Formula  Space group  Case  Theory  Remark  Result
unmodified (101̄0) surface of B4-type (wurtzite) ZnO  -  ligand transfer O* + TiF4 → O-TiF3* + F*, which hands F to a top Zn atom (originally bonded to 3 O), 1.34 nm² cell  rev-vdW-DF2//r2SCAN+rVV10  not checked against measurements; a higher saddle may lie on the way; the ligand ends on another atom; the saddle may be that of another motion  activation barrier (from the adsorbed state) 0.83 eV; transition-state energy (relative to the separated reactants) -1.02 eV; reverse barrier 0.83 eV
amorphous InGaZnO4 of low density (5.24 g/cm³)  -  Zn atom (bonded to 4 O; 3.74 Å from the defect) at an O vacancy holding one H (charge +1; as H on metal; the missing O was bonded to 1 In, 1 Ga and 1 Zn; nearest metals In at 2.1 Å, Zn at 2.4 Å, Ga at 3.3 Å, In at 3.5 Å and Zn at 3.7 Å)  LAK on r2SCAN geometries  such values missed their lab check; a learned potential made the glass; includes a lasting rearrangement of the glass; the sign means little, as η is near 1  quadrupole coupling C_Q of ⁶⁷Zn 18.2 MHz
O dangling bond (backed by one Si) with added H near the interface of SiO2 on Si(001) (model 3)  -  5.4 Å into the amorphous SiO2 from interface 1  HSE06  one site in one model  net spin moment (charge state 0) 0.00 μB
AlN  P63mc  cleavage through a sheet of interstitial N in the (10-10) plane, wurtzite structure, 1.62 N per nm² or 1 per 4 primitive cells of the plane, neutral cell, cut between atomic planes 1.79 Å apart, with Al and N outermost on both sides, with N in the crystal before cleaving  r2SCAN  -  Bader charge of N -1.42 e; shortest N-N distance 1.376 Å; magnetic moment of N 0.18 μB; expansion normal to the sheet 0.13 Å
3-atom ruthenium cluster on the α-cristobalite SiO₂(101) surface functionalized with 4.9 NH₂ groups per nm²  -  lowest form found, unreacted with the surface  PBEsol  the same calculation in r2SCAN+rVV10 missed its lab check; may include a change of the surface itself; rests on an intact structure that is metastable against reacting with the surface; the surface is metastable, as it has a lower form  energy per atom relative to the bulk metal 4.15 eV; binding energy per atom against free atoms (positive if bound) 3.61 eV
rutile TiO2 with 2 Al for Ti and 1 O vacancy in 8 formula units  -  lowest arrangement found, (110) film strained 50% of the way to the lattice of IrO2, space group Cm, the ideal rutile cell's axes a ≤ b, single domain at 0 K and fixed strain  r2SCAN+rVV10 with PBEsol's Born charges and ε∞  this method missed its lab check; undoped rutile TiO2 comes out much too soft  permittivity between fields of ±1 MV/cm (normal to the film) 33.1; polarization induced by 1 MV/cm (normal to the film, in the stiffer sense) 2.68 μC/cm²; energy density stored at 1 MV/cm (normal to the film, in the stiffer sense) 1.32 J/cm³
OSG (SiCOH) with a Si-CH₂-Si to Si-O-Si ratio of 1:3 (Si₃₂C₁₆O₄₈H₃₂ cell)  -  one Kr atom, at one cell's lowest site, centred 3.37 Å from the nearest atom of the undisturbed glass, closest contact Kr to H 3.39 Å  PBE0-D3(BJ) on r2SCAN+rVV10 geometries  not checked against measurements; the glass is a bond-switching model  solution energy (from the free gas, negative if bound) -0.32 eV
Cu  Fm-3m  jump of one solute Ru atom into a neighboring Cu vacancy, 2.53 Å jump with fractional vector 0, 0.5, 0.5  RPBE + a wind-force scattering model  the same calculation in r2SCAN missed its lab check; not relaxed in its magnetic state  electron-wind coefficient K, the wind's effective charge times the resistivity (negative if pushed along the electron flow) (current along the jump) -731 μΩ cm
surface reaction NH(ads) → H(ads) + N(ads) on Al/Co-terminated CoAl(110)  -  -  r2SCAN+rVV10//rev-vdW-DF2  not checked against measurements; the slab's lower magnetic state isn't used  reaction energy (each species adsorbed separately) -0.30 eV
gas-phase negative ion formation via e⁻ + SiBrI → SiI⁻ + Br  -  -  r2SCAN-D4//ωB97X-D3(BJ)  not checked against measurements  thermochemical threshold energy at 0 K 2.01 eV
clean Ru(0001)  -  bis(acetylacetonato)dicarbonylruthenium adsorbed on a full inhibitor layer of (dimethylamino)trimethylsilane (bound by SiMe3(NMe2) → SiC5H14N* + ½ H2; 1.9 per nm²), less one molecule per cell,, 1.57 nm² cell  r2SCAN+rVV10  -  shortest distance from the molecule's C to the surface's Ru 1.89 Å; shortest distance from the molecule's O to the surface's Ru 2.03 Å; height of the precursor's Ru above the undisturbed layer's top heavy atom -1.7 Å; net Bader charge of the adsorbed molecule -1.51 e
diamond cubic silicon  Fd3̄m  diffusion of the C_Si-V_Si complex, path: the lowest for long-range travel, charge -1  HSE06  a rival form or path lies close; the same calculation in r2SCAN missed its lab check  lowest principal value of the saddle's elastic dipole less the ground state's orientation average (positive if it expands the crystal) -28.6 eV; middle principal value of the saddle's elastic dipole less the ground state's orientation average (positive if it expands the crystal) -0.6 eV; highest principal value of the saddle's elastic dipole less the ground state's orientation average (positive if it expands the crystal) 13.2 eV
H-terminated Si₀.₅Ge₀.₅(001)-(2×1), pseudomorphically strained to Si (−2.0%)  -  reaction SiCl2(g) + H* → SiHCl2* (insertion in a surface bond) at a surface Si atom, 2.36 nm² cell  ωB97M-V//r2SCAN+rVV10  not checked against measurements; one random arrangement of the alloy  activation barrier (from the adsorbed state) 0.86 eV; transition-state energy (relative to the separated reactants) 0.29 eV; reverse barrier 2.09 eV; overall barrier (largest rise from any state to a later one) 0.86 eV
clean W(110)  -  MoCl5 adsorbed on a full inhibitor layer of ethanethiol (bound by EtSH → C2H5S* + ½ H2; 6.1 per nm²), less one molecule per cell,, 1.48 nm² cell, gas at 10 Pa  transition-state theory on optB88-vdW//r2SCAN+rVV10  not checked against measurements; the inhibitors move aside, over an unknown barrier; with estimated vibrations  log10 of the equilibrium fractional coverage by the intact molecule, ignoring reactions (400 °C) 0.0
hydroxylated (1̄11) surface of monoclinic HfO₂ with 2.3 terminal and 2.3 bridging OH groups per nm²  -  surface Hf atom (bonded to 6 O, and to Cl of the adsorbate; 1.6 Å below the adsorbate-free surface's top heavy atom) beside intact adsorbed MoO2Cl2, coverage 0.76 per nm²  PBEsol ΔSCF on r2SCAN+rVV10 geometries  its lab check passed, but had no case like this; less sure for a transition metal in a compound  core-level Hf 4f7/2 binding-energy shift (relative to the substrate's own line) 0.16 eV
hydroxyl-terminated monoclinic-phase ZrO₂(1̄11) carrying 4.5 bridging OH groups per nm², after 3.0 OH groups per nm² were each replaced by one F  -  removal of one surface atom as ZrF4(g), 1.33 nm² cell  r2SCAN+rVV10  not checked against measurements; an upper bound  removal energy (at the easiest site found, with any ligands taken from the surface) 6.89 eV